DFT results

ordered Cd$_{0.5}$Zn$_{0.5}$Te(11-20) (#156) (film thickness 6.7 Å) was studied in PBE, where its mean distance to the nearest neighbour equals 2.673 Å, its distance between the film's outermost nuclei equals 5.005 Å and its shortest distance between two atoms equals 2.600 Å.